crystal; space group; system; theory; remark; result
NiTe; -; nanosheet, +3.6% biaxial strain in its plane; DFT (PBE); doubtful; E_strain 12.26 meV/atom
SnSi3Ge4; P-4m2; +1.6% uniaxial strain along [001], other dimensions held; GFN1-xTB (tight binding); -; "E_strain 1.985 meV/atom; longitudinal stress in uniaxial tension (+) or compression (−) 1.622 GPa"